| compound | space group | method | ω_p (E ∥ a) [eV] | plasma energy ħω_p in the b direction [eV] | plasma frequency ω_p along c [eV] |
|---|---|---|---|---|---|
| tricopper silicide (Cu3Si) | Imm2 | r2SCAN | 7.6 | 7.2 | 7.1 |